First-principles data

Li3SmSb2 (lithium samarium antimonide) (#164) was studied in r²SCAN, where its crystallographic density Dx equals 5.22 g/cm3, its signed distance to the hull of all other phases (positive above) equals -19 meV per atom and its density of states at the Fermi energy equals 0.01 per eV per atom.